Simulation summary

At the BEEF-vdW on rescaled rev-vdW-DF2 geometries level, a single Ti-for-Si substitution in the terminating Si plane of IrSi(011) (axis convention b < a < c) (remark: the same calculation in rev-vdW-DF2 missed its lab check on pure metals) shows a substitution energy of Ti for Si relative to bulk Ti and bulk Si of 0.25 eV.

According to LAK + defect scattering theory, off-center O on Ni's site in NiSi in Pnma (remark: not checked against measurements) has an isotropic average of the dilute-limit defect resistivity per at.% of 22.1 μΩ cm per at.%.

According to r²SCAN+rVV10//rev-vdW-DF2, Rh(EtCp)(CO)2 adsorbed on Rh(111) (remark: the same calculation in rev-vdW-DF2 missed its lab check on binding energies; the slab's lower magnetic state isn't used) has a ΔG$_{ads}$ (harmonic approximation, 200 °C, 10 Pa) of -2.43 eV, a ΔG$_{ads}$ (harmonic approximation, 300 °C, 10 Pa) of -2.13 eV and a ΔG$_{ads}$ (harmonic approximation, 400 °C, 10 Pa) of -1.84 eV.

According to rev-vdW-DF2, the band of the bend of NH bonded to two Si (the 3rd highest in wavenumber of 3 such; one mode per cell) at the reacting site after the step N-H* + SiMe3Cl → N-SiMe2Cl* + CH4 on β-Si$_3$N$_4$(0001) with 6.0 NH$_2$/nm² and 6.0 NH/nm² (1.5 nm² surface cell) (remark: not checked against measurements; the product may have lower forms) has an integrated IR absorption intensity per cell, polarised along the surface normal of 0.4 km/mol.

According to harmonic transition-state theory on rev-vdW-DF2, the reaction Ru(CH2CHCHCH2)(PhEt)* + O* → Ru(PhEt)* + CH2CHCHCH2O* on Ru(10-15) (PhEt: ethylbenzene) (remark: this method missed its lab check on barriers; only an estimate, as no saddle converged) has a log10 of the forward rate constant in site⁻¹ s⁻¹ at 200 °C and unit coverages of 1.5, a log10 of the forward rate constant in site⁻¹ s⁻¹ at 300 °C and unit coverages of 3.4, a log10 of the forward rate constant in site⁻¹ s⁻¹ at 400 °C and unit coverages of 4.8 and a lg(k$_{rev}$/s⁻¹) at 300 °C, site-normalised, unit coverages of -1.5.

At the PBE0-D3(BJ) level, gaseous Te(nPr)2 shows a coordination bond length Te-C, central atom to ligand of 2.148 Å, a q$_{IAO}$ of the central Te of 0.24 e and a q$_{Bader}$(Te), central atom of 0.38 e.

According to HSE06 on r²SCAN geometries, an In atom (bonded to 5 O; to 6 O without the defect; 2.73 Å from the defect) at an O vacancy holding one H (charge -1; as H on metal; the missing O was bonded to 3 In and 1 Zn; nearest metals Zn at 1.8 Å, In at 2.2 Å, In at 2.7 Å, In at 2.8 Å and In at 3.4 Å) in amorphous mixed oxide of indium, gallium and zinc in the atomic proportions 2:1:1 (remark: such values missed their lab check, which had only other elements; a learned potential made the glass; it may ionize in a larger cell; metals trap two of the electrons, and in HSE06 such forms are almost never as stable as charge +1) has a ¹¹⁵In nuclear quadrupole coupling constant (C_Q) of -148 MHz.

According to transition-state theory on HSE06-D3(BJ)//r²SCAN+rVV10, the reaction [C4H12NSi]* + Ru(tmm)(CO)3 → [C4H12NSi]Ru(tmm)(CO)2* + CO (Ru(tmm)(CO)3 = tricarbonyl(trimethylenemethane)ruthenium) at a full inhibitor layer of bis(dimethylamino)dimethylsilane (bound by SiMe2(NMe2)2 + H* → SiC4H12N* + C2H7N; 2.0 per nm²), less one molecule per cell, on a-TiO$_2$ slab with 4.1 surface OH per nm² (cell footprint 1.46 nm², gas pressure set to 10 Pa) (remark: not checked against measurements; an unconfirmed saddle; one patch of a glass that a learned potential made; with estimated vibrations) has a log10 of the rate constant from the adsorbed state in s⁻¹ at 250 °C of -8.8.

According to r2SCAN, a $\mathrm{Gd_{Nb}}$ center in B-niobium(V) oxide has a nearest-neighbour Gd–O distance, charge state 0 of 2.12 Å, an off-center displacement of Gd (charge state 0) of 0.35 Å, a nearest-neighbour Gd–O distance, charge state -2 of 2.13 Å and an off-center displacement of Gd (charge state -2) of 0.11 Å.

At the HSE06 ΔSCF level, a Hf atom (bonded to 5 O at 2.01 to 2.26 Å; 2.0 Å from the defect's centre; 2.1 Å into the amorphous HfO2 from the interface) at an O vacancy (charge +1; spin moment 1 μB; 3.1 Å into the amorphous HfO2 from the interface) in a stack of a-HfO$_2$/a-Al$_2$O$_3$ stack (remark: atoms' shifts narrowly missed their lab check; one small model of the interface; the mean of any spin-split line; the frozen core made Hf's shifts 21% too large in test molecules) shows an E$_B$(Hf 4f, with defect) − E$_B$(Hf 4f, same atom without defect) of 0.16 eV.

According to rev-vdW-DF2, an ordered monolayer of the carboxylic acid C5H10O2 (R-COOH → RCOO* + H*, R = butyl, H* on a surface anion) on bare α-Al2O3(0001) (2.56 molecules per nm², 1 per cell) (remark: not checked against measurements) has a per-molecule reaction energy ΔE$_r$ (from the uncoated surface and gaseous reactant, ΔE$_r$ < 0 favorable) of -2.64 eV and a monolayer formation energy per unit area from the uncoated surface and the gas (negative if favourable) of -6.8 eV/nm².

At the PBEsol level, a $\mathrm{S_{P}}$ center in gallium phosphide (q = +1) shows a diagonal element of the isotropic on-site force-constant matrix of S of 7.8 eV/Å².

At the HSE06 level, an N vacancy near the interface of Si$_3$N$_4$ deposited on the polar faces of Al$_{0.25}$Ga$_{0.75}$N (interface 2 between Al$_{0.25}$Ga$_{0.75}$N (N face, (000$\bar{1}$)) and amorphous Si$_3$N$_4$, 4.0 Å into the Si$_3$N$_4$, 3 Si nearest neighbours) (remark: one site in one model; not converged with the cell's size; this method missed its lab check; includes rebonding) shows a configuration coordinate displacement ΔQ for the +3/+1 transition of 11.8 amu^½ Å.

According to BEEF-vdW + harmonic transition-state theory on rescaled rev-vdW-DF2 geometries and vibrations, inward diffusion of B at the Ru/Si-terminated CsCl-type RuSi(110) surface (1.4 B/nm², most stable site at depth ≤ 2.15 Å → most stable site at 2.15–4.3 Å depth) (remark: not checked against measurements; a host atom moved far off its site) has a rate constant at 200 °C expressed as log₁₀(k/s⁻¹) of -17.0, a rate constant at 300 °C expressed as log₁₀(k/s⁻¹) of -11.8 and a rate constant at 400 °C expressed as log₁₀(k/s⁻¹) of -8.2.

At the scalar-relativistic CCSD(T) level, a pair of neutral Si and P atoms in vacuum (lowest-energy state found, classical scattering from the repulsive branch, as a function of c.m. collision energy) (remark: not checked against measurements) shows a transport cross-section σ$_{tr}$ at E = 100 eV of 2.89 Å², a transport cross-section σ$_{tr}$ at E = 300 eV of 1.52 Å², a transport cross-section σ$_{tr}$ at E = 1000 eV of 0.703 Å² and a transport cross-section σ$_{tr}$ at E = 3000 eV of 0.283 Å².

At the HSE06 level, an O vacancy near the interface of orthorhombic Hf$_{0.5}$Zr$_{0.5}$O$_2$(100) on amorphous SiO$_2$ (5.7 Å into orthorhombic Hf$_{0.5}$Zr$_{0.5}$O$_2$ from interface 2, site bonded to 2 Hf + 1 Zr) (remark: one site in one model; a nearby site is lower; a lower state of another sort isn't counted; this method missed its lab check) shows a Hubbard U of the defect level, U_eff, with q = 0 as the middle charge state of 1.07 eV.